Calculated properties

| Crystal | System | Theory | Remark | Result |
|---|---|---|---|---|
| amorphous In-Ga-Zn oxide (In:Ga:Zn = 2:1:1) | O atom (bonded to 1 In, 1 Ga and 2 Zn at 1.95 to 2.17 Å), defect-free, quenched sample 8 | r2SCAN with semicore states | such values missed their lab check; a learned potential made the glass | quadrupole coupling C_Q of ¹⁷O 3.15 MHz |
| amorphous In-Ga oxide (In:Ga = 2:1) | O atom (bonded to 3 In and 1 Ga at 1.94 to 2.35 Å), defect-free, quenched sample 7 | r2SCAN with semicore states | such values missed their lab check; a learned potential made the glass | quadrupole coupling C_Q of ¹⁷O 3.47 MHz |
| a-Ga-Zn-O (cation ratio Ga:Zn = 1:1) | O atom (bonded to 2 Ga and 2 Zn; to 2 Ga and 1 Zn without the defect; 3.68 Å from the defect) at interstitial H (charge -1; as a hydroxyl; nearest metals Zn at 2.3 Å, Zn at 2.4 Å, Ga at 2.6 Å, Zn at 2.9 Å and Ga at 2.9 Å) | DFT (r2SCAN) | such values missed their lab check; a learned potential made the glass; metals trap two of the electrons; includes a lasting rearrangement of the glass; the sign means little, as η is near 1 | quadrupole coupling C_Q of ¹⁷O 3.64 MHz; field-gradient asymmetry η 0.94 |
| amorphous indium gallium zinc oxide with an atomic ratio of In:Ga:Zn = 2:3:1 | O atom (bonded to 1 In and 2 Ga at 1.82 to 2.22 Å), melt-quench model no. 8, without defects | r2SCAN with semicore states | such values missed their lab check; a learned potential made the glass | quadrupole coupling C_Q of ¹⁷O 6.18 MHz |
| amorphous indium gallium zinc oxide with an atomic ratio of In:Ga:Zn = 1:1:4 | O atom (bonded to 2 Ga and 2 Zn; to 2 Ga and 1 Zn without the defect; 2.80 Å from the defect) at an O vacancy with one H 3.8 Å away (charge -1; as H on metal; the missing O was bonded to 1 In, 1 Ga and 2 Zn; the metals nearest to the vacant site are Zn at 1.6 Å, In at 1.6 Å, Zn at 2.1 Å, Zn at 2.4 Å and Ga at 2.9 Å) | HSE06 on r2SCAN geometries | such values missed their lab check; a learned potential made the glass; it may ionize in a larger cell; metals trap two of the electrons, and in HSE06 such forms are almost never as stable as charge +1 | quadrupole coupling C_Q of ¹⁷O 3.39 MHz |
| a-In-Zn-O (cation ratio In:Zn = 1:1) | O atom (bonded to 3 In and 1 Zn; 3.84 Å from the defect) at interstitial H (charge +1; as a hydroxyl; nearest metals In at 2.4 Å, Zn at 2.4 Å, In at 2.7 Å, Zn at 2.7 Å and In at 2.7 Å) | HSE06 on r2SCAN geometries | such values missed their lab check; a learned potential made the glass | quadrupole coupling C_Q of ¹⁷O 2.51 MHz |
| amorphous indium gallium zinc oxide with an atomic ratio of In:Ga:Zn = 5:1:3 | O atom (bonded to 2 In and 2 Zn; 2.87 Å from the defect) at interstitial H (charge +1; as a hydroxyl; nearest metals Zn at 2.4 Å, Ga at 2.4 Å, In at 2.4 Å, In at 2.5 Å and Zn at 2.6 Å) | HSE06 on r2SCAN geometries | such values missed their lab check; a learned potential made the glass | quadrupole coupling C_Q of ¹⁷O -0.99 MHz |
| amorphous indium gallium zinc oxide with an atomic ratio of In:Ga:Zn = 1:3:6 | O atom (bonded to 2 Ga and 1 Zn at 1.83 to 2.36 Å), melt-quench model no. 5, without defects | LAK on r2SCAN geometries | such values missed their lab check; a learned potential made the glass | quadrupole coupling C_Q of ¹⁷O 5.81 MHz |
| amorphous indium gallium zinc oxide with an atomic ratio of In:Ga:Zn = 3:1:2 | O atom (bonded to 2 In, 1 Ga and 1 Zn; 2.30 Å from the defect) at interstitial H (charge -1; as a hydroxyl; nearest metals Ga at 2.3 Å, In at 2.6 Å, In at 2.8 Å, In at 2.8 Å and Ga at 3.0 Å) | DFT (r2SCAN) | such values missed their lab check; a learned potential made the glass; it may ionize in a larger cell; metals trap two of the electrons, and in HSE06 such forms are almost never as stable as charge +1 | quadrupole coupling C_Q of ¹⁷O 2.54 MHz; field-gradient asymmetry η 0.42 |
| amorphous In-Ga-Zn oxide (In:Ga:Zn = 1:2:1) | O atom (bonded to 3 Ga and 1 Zn; to 2 Ga and 1 Zn without the defect; 3.84 Å from the defect) at interstitial H (charge +1; as a hydroxyl; nearest metals Ga at 2.5 Å, Ga at 2.5 Å, Zn at 2.9 Å, In at 3.0 Å and In at 4.0 Å) | LAK on r2SCAN geometries | such values missed their lab check; a learned potential made the glass; includes a lasting rearrangement of the glass | quadrupole coupling C_Q of ¹⁷O 5.30 MHz |
| a-Ga-Zn-O (cation ratio Ga:Zn = 1:2) | O atom (bonded to 1 Ga and 3 Zn; 3.53 Å from the defect) at an O vacancy holding two H (charge +2; as one H on metal and a hydroxyl; the missing O was bonded to 1 Ga and 3 Zn; nearest metals Zn at 1.7 Å, Zn at 2.0 Å, Zn at 2.9 Å, Ga at 3.0 Å and Zn at 3.1 Å) | HSE06 on r2SCAN geometries | such values missed their lab check; a learned potential made the glass; includes a lasting rearrangement of the glass; the sign means little, as η is near 1 | quadrupole coupling C_Q of ¹⁷O -2.04 MHz |
| amorphous indium gallium zinc oxide with an atomic ratio of In:Ga:Zn = 4:2:3 | O atom (bonded to 1 In, 2 Ga and 1 Zn; 2.97 Å from the defect) at an O vacancy with one H 3.4 Å away (charge -1; as H on metal; the missing O was bonded to 1 In, 1 Ga and 2 Zn; the metals nearest to the vacant site are In at 1.4 Å, In at 2.1 Å, In at 2.1 Å, Zn at 3.0 Å and Ga at 3.4 Å) | HSE06 on r2SCAN geometries | such values missed their lab check; a learned potential made the glass; metals trap two of the electrons, and in HSE06 such forms are almost never as stable as charge +1 | quadrupole coupling C_Q of ¹⁷O 2.89 MHz |
| amorphous form of Ga<sub>2</sub>O<sub>3</sub> | O atom (bonded to 3 Ga at 1.82 to 1.96 Å), melt-quench model no. 8, without defects | r2SCAN with semicore states | such values missed their lab check; a learned potential made the glass | quadrupole coupling C_Q of ¹⁷O 4.89 MHz |
| amorphous In-Ga-Zn oxide (In:Ga:Zn = 3:2:1) | O atom (bonded to 2 In, 1 Ga and 1 Zn; 3.70 Å from the defect) at interstitial H (charge +1; as a hydroxyl; nearest metals Ga at 2.4 Å, In at 2.6 Å, Ga at 2.7 Å, Ga at 2.7 Å and In at 3.2 Å) | HSE06 on r2SCAN geometries | such values missed their lab check; a learned potential made the glass; the sign means little, as η is near 1 | quadrupole coupling C_Q of ¹⁷O -2.57 MHz |
| amorphous indium gallium zinc oxide with an atomic ratio of In:Ga:Zn = 1:4:1 | O atom (bonded to 3 Ga and 1 Zn; 3.12 Å from the defect) at an O vacancy holding one H (charge +1; as H on metal; the missing O was bonded to 1 In, 2 Ga and 1 Zn; nearest metals Ga at 1.8 Å, Zn at 2.1 Å, Ga at 2.3 Å, In at 2.4 Å and Ga at 3.5 Å) | DFT (r2SCAN) | such values missed their lab check; a learned potential made the glass | quadrupole coupling C_Q of ¹⁷O 3.29 MHz; field-gradient asymmetry η 0.89 |
| amorphous In-Zn oxide (In:Zn = 5:1) | O atom (bonded to 3 In and 1 Zn at 1.97 to 2.22 Å), defect-free, quenched sample 7 | LAK on r2SCAN geometries | such values missed their lab check; a learned potential made the glass | quadrupole coupling C_Q of ¹⁷O -1.50 MHz |